DFT results

r²SCAN predicts that Na2MnNpS4 in P2/m has a net magnetic moment of 0.0 μB/atom. r²SCAN predicts that ZrAgB in R3m has a nearest neighbours (B–B) of 1.84 Å, a nearest neighbours (Zr–B) of 2.51 Å and a nearest neighbours (Ag–Ag) of 2.87 Å. r²SCAN+rVV10 shifted to the HSE06 gap predicts that Sr5Se7 in P-1 has a refractive index at 589 nm (at 54° from a) of 2.23, a refractive index at 589 nm (at 35° from b) of 2.24 and a refractive index at 589 nm (at 22° from c) of 2.90. r²SCAN predicts that Cs3In3(PO4)4 in C2/c has a mean Bader basin volume (Cs) of 35.9 Å³, a mean Bader basin volume (In) of 11.8 Å³, a mean Bader basin volume (P) of 2.9 Å³ and a mean Bader basin volume (O) of 16.0 Å³. r²SCAN gives Hf3TiSn2C2 in P3m1 a colour CIELAB (L*) of 74, a colour CIELAB (a*) of 0.00, a colour CIELAB (b*) of -2 and a colour CIELAB (C*) of 2. r²SCAN+U predicts that Tl2Co3ScF12 in C2/m has a plasma frequency of 0.66 eV, a rms Fermi velocity of 0.70 ×10⁵ m/s, a resistivity times mean free path of 88.0 ×10⁻¹⁶ Ω m², a lowest plasma frequency of 0.07 eV, a highest plasma frequency of 1.02 eV and a resistivity times mean free path along best axis of 40.8 ×10⁻¹⁶ Ω m². r²SCAN+rVV10 predicts that Ba6AuP2 in C2/m has an electrons per atom (filled shells, Ba 5p) of 6.0, a band centre from the Fermi level (filled shells, Ba 5p) of -14.36 eV, an electrons per atom (filled shells, Au 5d) of 9.8, a band centre from the Fermi level (filled shells, Au 5d) of -4.92 eV, an electrons per atom (filled shells, P 3p) of 5.0 and a band centre from the Fermi level (filled shells, P 3p) of -1.95 eV. r²SCAN gives Nb12CuSn3 in Pmmm a mean Bader charge (Nb) of 0.32 e, a mean Bader charge (Cu) of -0.89 e and a mean Bader charge (Sn) of -0.99 e. r²SCAN+rVV10 predicts that RbAg2Br2Cl in P2_1/m has a hole mass (at 13° from c) of 4.0 m_e, a hole mass (along b) of 4.2 m_e and a hole mass (at 13° from the normal to the bc plane) of 8.2 m_e. HSE predicts that RbZnP in P-6m2 has a calculated least direct gap of 1.54 eV and a calculated band gap with spin-orbit coupling of 1.45 eV. r²SCAN predicts that Cs2HgF4 in I4/mmm has a mean Bader basin volume (Cs) of 35.8 Å³, a mean Bader basin volume (Hg) of 17.4 Å³ and a mean Bader basin volume (F) of 16.2 Å³. r²SCAN+rVV10 predicts that Rb3SmTm2S6 in C2/m has a mean electron effective mass of 0.54 m_e.